DFT results

Q: What does DFT (r2SCAN) give for Zn at an interstitial site in germanium-I?
A: The minimum Zn–Ge interatomic distance in charge state +2 is 2.55 Å.

Task: estimate the r2SCAN+rVV10 result for Zn at an interstitial site in alpha-germanium selenide.
Answer: minimum Zn–Ge interatomic distance in charge state +2 2.41 Å and minimum Zn–Ge interatomic distance in charge state 0 2.41 Å